Calculated properties

| Compound | Case | Method | Remark | Length of the shortest adsorbate-to-surface N-Si bond [Å] |
|---|---|---|---|---|
| EtNH2 adsorbed on bare CoSi2(111), ending in a Si-Co-Si trilayer | coverage 0.91 per nm², intact | vdW-DF2 | - | 2.04 |
| NH<sub>2</sub>/NiSi(010) adsorption system, bare substrate, Pnma axes with b < a and b < c | coverage 0.89 per nm², intact | vdW-DF2 | the thin slab distorts; the surface is metastable, as it has a lower form | 1.74 |